Computed values

[r2SCAN+rVV10] polar orthorhombic (Pca21) ZrO2 with Mg on 3.12% of the cation sites and compensating vacancies on 1.56% of the O sites, (001) film at 0% biaxial strain, one quasi-random Zr31MgO63 cell, uniform polarization reversal with oxygen crossing the cation planes, through Pbcm: volume per cation site (at the transition state) = 33.19 Å³, calculated band gap (at the transition state) = 3.79 eV
[r2SCAN+rVV10] w-AlN:In with In at 33.3% of cation sites, (0001) film with εxx = εyy = -2% in the film plane, one Al32In16N48 SQS supercell, all dipoles reversed together via the layered hexagonal structure: volume per cation site (at the transition state) = 23.29 Å³, c/a ratio (at the transition state) = 1.677, calculated band gap (at the transition state) = 2.10 eV
[r2SCAN+rVV10] wurtzite AlN co-doped with Mg (8.33% of cation sites) and Zr (8.33% of cation sites), (0001) film, -1% epitaxial strain, one Al40Mg4Zr4N48 SQS supercell: volume per cation site = 21.56 Å³, c/a ratio = 1.604, mean internal parameter u = 0.3829, mean in-plane stress (positive if tensile) = -4.3 GPa
[r2SCAN+rVV10] w-GaN:Sc with Sc at 50% of cation sites, (0001) film, +3% epitaxial strain, one Ga24Sc24N48 SQS supercell: volume per cation site = 25.31 Å³, c/a ratio = 1.382, mean internal parameter u = 0.4293, mean in-plane stress (positive if tensile) = 4.9 GPa
[r2SCAN+rVV10] polar orthorhombic (Pca21) Hf0.5Zr0.5O2 with Sn on 6.25% of the cation sites, (001) film at +2% biaxial strain, one quasi-random Hf15Zr15Sn2O64 cell: volume per cation site = 34.53 Å³, mean polar displacement of the anions from their fluorite sites = 0.247 Å, mean in-plane stress (positive if tensile) = 7.6 GPa
[r2SCAN+rVV10] vacancy-compensated Ga-doped Pca2₁ Hf0.5Zr0.5O2, Ga on 18.8% of cation sites and vacancies on 4.69% of O sites, stress-free, one Hf13Zr13Ga6O61 SQS, homogeneous ferroelectric reversal, oxygen shifting across the cation planes via the Pbcm phase: volume per cation site (at the transition state) = 31.96 Å³, calculated band gap (at the transition state) = 3.67 eV
[r2SCAN+rVV10] ZrO2 in the tetragonal P42/nmc structure with La replacing 12.5% of the cations, charge-balanced by vacancies on 3.12% of the O sites, on a (001) polar-phase template at 0% epitaxial strain, in its own energetically favored orientation, one Zr28La4O62 quasirandom configuration (remark: the tetragonal cell is distorted, and is tetragonal only on average): volume per cation site = 34.89 Å³, mean in-plane stress (positive if tensile) = 0.8 GPa
[r2SCAN+rVV10] polar orthorhombic (space group No. 29) HfO2 with Si on 3.12% of cation sites and uncompensated V_O on 3.12% of the O sublattice, fully relaxed at zero stress, one Hf31SiO62 special quasirandom structure, uniform switching path that exchanges the polar and spacer layers: volume per cation site (at the transition state) = 32.97 Å³, calculated band gap (at the transition state) = 1.58 eV